Calculations on the reaction O-SiH2(NHtBu)* + H2O → O-SiH2(OH)* + tBuNH2 (co-reactant's ligand exchange; following O-H* + SiH2(NHtBu)2 → O-SiH2(NHtBu)* + tBuNH2; the grafted Si is bonded to one O of the surface) on amorphous InGaZnO₄ with 6.9 OH/nm² (1.16 nm² supercell) with ωB97M-V//r2SCAN+rVV10 (remark: not checked against measurements; one patch of a glass that a learned potential made) yield an adsorption energy before reaction (negative if bound) of -0.65 eV, a reaction energy (from the separated reactants to the separated products) of -0.38 eV, a reaction energy (from the separated reactants to the adsorbed products, before desorption) of -1.01 eV and a desorption energy of the gaseous product of 0.63 eV. Calculations on Hf-substituted anatase TiO₂ (1 Hf on Ti sites per 8 formula units) ((101) film at +2% biaxial strain, space group P1, the ideal anatase cell's axes) with LDA (remark: not checked against measurements) yield a lattice constant a of 3.722 Å, a lattice constant b of 3.842 Å, a lattice constant c of 9.750 Å, a volume per formula unit of 34.84 Å³ and a largest deviation of a cell angle from 90° of 1.6 degrees. With HSE06-D3(BJ)//r2SCAN+rVV10, we obtain for the reaction Mo(MeCp)(CO)2(NO) → Mo(MeCp)(CO)(NO)* + CO (Mo(MeCp)(CO)2(NO) = dicarbonyl(methylcyclopentadienyl)(nitrosyl)molybdenum) on amorphous Si₃N₄ with 4.3×10¹⁴ cm⁻² NH₂ and 4.3×10¹⁴ cm⁻² NH (surface cell area 1.16 nm²) (remark: r2SCAN+rVV10 missed its lab check on barriers; its edge-sharing tetrahedra may be unusually reactive; one patch of a glass that a learned potential made; the slab has a lower form) an activation barrier (from the adsorbed state) of 1.28 eV and a transition-state energy (relative to the separated reactants) of 0.28 eV. With HSE06, we obtain for Y on Si's site in zinc-blende SiGe (F-43m) (an ordered alloy, net spin 0 μB at charge +1 and 1 μB at charge 0) (remark: one vibration describes it poorly; such barriers missed their lab check, and real ones can be far lower) a classical capture barrier from the configuration-coordinate curves (hole capture at charge 0) of 0.06 eV and a Marcus capture barrier (hole capture at charge 0) of 0.02 eV. With one-shot HSE06 on r2SCAN+rVV10 orbitals and geometries, we obtain for an unsupported (111) nanosheet comprising 4 cationic layers of c-ZrO₂ (Fm-3m) (pristine surface, fixed symmetry) (remark: this method missed its lab check; keeps its phase only while its symmetry is held; the k-mesh can miss a band edge) an ionisation energy (from the bulk band edge, mean of both faces) of 7.86 eV. With transition-state theory on optB88-vdW//r2SCAN+rVV10, we obtain for (1-ethyl-1,4-cyclohexadiene)(ethylbenzene)ruthenium adsorbed on a full inhibitor layer of butanal (bound by butanal → C4H7O* + ½ H2; 3.8 per nm²) on Ru(0001) (clean surface) (surface cell area 1.57 nm², p = 10 Pa) (remark: not checked against measurements; with estimated vibrations) a log10 of the equilibrium fractional coverage by the intact molecule, ignoring reactions (250 °C) of -5.6. With HSE06, we obtain for an antimony atom occupying a silicon lattice site paired with a silicon vacancy in 4H-SiC (at the global minimum of its migration energy profile) (remark: a rival form or path lies close; not checked against measurements) a relaxation volume (charge +1, Fermi level at the valence band top) of -1.8 Å³ and a relaxation volume (charge +1, Fermi level at the conduction band bottom) of -1.4 Å³. With scalar-relativistic PBE0, we obtain for an isolated P⁰–Mn⁰ atom pair (lowest electronic state found, head-on collision, vs. center-of-mass energy) (remark: not checked against measurements) a distance of closest approach (at 1 eV) of 1.686 Å, a distance of closest approach (at 3 eV) of 1.581 Å, a distance of closest approach (at 10 eV) of 1.384 Å, a distance of closest approach (at 30 eV) of 1.156 Å, a distance of closest approach (at 100 eV) of 0.898 Å and a distance of closest approach (at 300 eV) of 0.683 Å. Calculations on cleavage of the SiHBr₂–I bond in gas-phase SiHBr₂I with B2GP-PLYP-D3(BJ)//ωB97X-D3(BJ) (remark: not checked against measurements) yield a bond dissociation energy at 0 K of 3.04 eV. With r2SCAN, we obtain for an In atom (bonded to 6 O at 2.19 to 2.32 Å) in amorphous In₂O₃ (a-In₂O₃) (pristine, quenched model 4) (remark: such values missed their lab check, which had only other elements; a learned potential made the glass) a quadrupole coupling C_Q of ¹¹⁵In of 96 MHz and a field-gradient asymmetry η of 0.54. Calculations on gaseous NbO(NH2) (name: amidooxoniobium) with ωB97M-V//ωB97X-D3(BJ) yield a change in the cation's energy on relaxing from the neutral's geometry of -0.26 eV. With r2SCAN+rVV10, we obtain for F-covered W(110) at a coverage of 28.3 F atoms/nm², starting from the clean surface (0.85 nm² supercell) (remark: a rebuilt layer, which a real surface needn't reach; this method missed its lab check on level shifts) a work function of 5.58 eV and a change in work function from the unmodified surface of 0.65 eV. With ωB97M-V//ωB97X-D3(BJ), we obtain for the gas-phase dissociation tBuNH2⁺ → NHtBu⁺ (rearranged) + H (parent molecule: tert-butylamine) (remark: not checked against measurements) a dissociation energy at 0 K of 0.64 eV. Calculations on an O atom (in C6H21HfN3O4Ta; bonded to Ta and Hf) of the adsorbed product of the step Ta-O-H* + Hf(NMe2)4 → Ta-O-Hf(NMe2)3* + HNMe2 (earlier: TaCl5 binds at O-H and loses Cl as HCl, then H2O replaces the grafted group's Cl with OH, releasing HCl (four times)) on hydroxylated α-cristobalite SiO₂(101) (single silanols, 4.9 OH/nm²) (adsorbate coverage of 0.61 per nm²) with HSE06 ΔSCF on r2SCAN+rVV10 geometries (remark: not checked against measurements; the product may have lower forms) yield a core-level O 1s binding-energy shift (relative to O bonded to 2 H in gaseous H2O) of -3.55 eV. Calculations on ZnEt2 adsorbed on bare wurtzite ZnO(10-10) (coverage 0.54 × 10¹⁴ cm⁻², molecular state) with ωB97M-V//r2SCAN+rVV10 (remark: not checked against measurements; at best metastable, as a reacted form is lower in r2SCAN+rVV10) yield an adsorption energy (negative if bound) of -1.74 eV. With HISS + one-dimensional multiphonon theory with HSE06 coupling, we obtain for rhodium at an interstitial site in baddeleyite-type HfO₂ (μ_tot(q = +3) = 0 μB, μ_tot(q = +2) = 1 μB) (remark: a lower electronic state was found; an unsure charge correction; the host also self-traps holes; the repulsion is overstated; depends on where the coupling is taken; such values missed their lab check badly, and real capture can be far faster) a direct multiphonon capture cross-section at 300 K (hole capture at charge +2) of 6e-22 cm².